{"formula": "ErAl3", "sg": "#221", "xc": "r2SCAN", "bare Drude plasma energy [eV]": 6.10, "lowest plasmon energy [eV]": 15.33, "solar absorptance αs (opaque) [%]": 40, "T_lum (film thickness 10 nm) [%]": 12, "average interband ε₂ between 800 and 2500 nm": 11}
{"formula": "HfZr5Rh6", "sg": "C2/m", "xc": "r2SCAN", "bare Drude plasma energy [eV]": 3.71, "minimum unscreened ħω_p over polarizations [eV]": 2.51, "lowest plasmon energy [eV]": 12.29, "solar absorptance αs (opaque) [%]": 44, "T_lum (film thickness 10 nm) [%]": 24, "spectral width of the indefinite-permittivity range [eV]": 0.00}
{"formula": "AgAu5Sn6", "sg": "#12", "xc": "r2SCAN", "bare Drude plasma energy [eV]": 7.58, "minimum unscreened ħω_p over polarizations [eV]": 7.26, "lowest plasmon energy [eV]": 10.56, "quasi-static Q_LSPR (−ε1/ε2) at 633 nm": 1.7, "solar absorptance αs (opaque) [%]": 16, "T_lum (film thickness 10 nm) [%]": 23}
{"formula": "LaRh6Si4", "sg": "#187", "xc": "r2SCAN", "bare Drude plasma energy [eV]": 3.42, "minimum unscreened ħω_p over polarizations [eV]": 3.22, "lowest plasmon energy [eV]": 17.75, "solar absorptance αs (opaque) [%]": 46, "T_lum (film thickness 10 nm) [%]": 21, "spectral width of the indefinite-permittivity range [eV]": 0.00}
{"formula": "Pt6ZnIn", "sg": "#123", "xc": "r2SCAN", "bare Drude plasma energy [eV]": 5.58, "minimum unscreened ħω_p over polarizations [eV]": 5.43, "lowest plasmon energy [eV]": 23.25, "solar absorptance αs (opaque) [%]": 35, "T_lum (film thickness 10 nm) [%]": 13, "spectral width of the indefinite-permittivity range [eV]": 0.00}
{"formula": "VFeIrGa", "sg": "#216", "xc": "r2SCAN", "bare Drude plasma energy [eV]": 2.63, "lowest plasmon energy [eV]": 20.10, "solar absorptance αs (opaque) [%]": 43, "T_lum (film thickness 10 nm) [%]": 19, "average interband ε₂ between 800 and 2500 nm": 40}
{"formula": "Y5Ir3", "sg": "#193", "xc": "r2SCAN", "bare Drude plasma energy [eV]": 2.15, "minimum unscreened ħω_p over polarizations [eV]": 2.06, "lowest plasmon energy [eV]": 11.66, "quasi-static Q_LSPR (−ε1/ε2) at 633 nm": 0.25, "solar absorptance αs (opaque) [%]": 41, "T_lum (film thickness 10 nm) [%]": 26}
{"formula": "Y5MgIn6", "sg": "#71", "xc": "r2SCAN", "bare Drude plasma energy [eV]": 2.85, "minimum unscreened ħω_p over polarizations [eV]": 2.61, "lowest plasmon energy [eV]": 12.28, "solar absorptance αs (opaque) [%]": 41, "T_lum (film thickness 10 nm) [%]": 21, "spectral width of the indefinite-permittivity range [eV]": 0.00}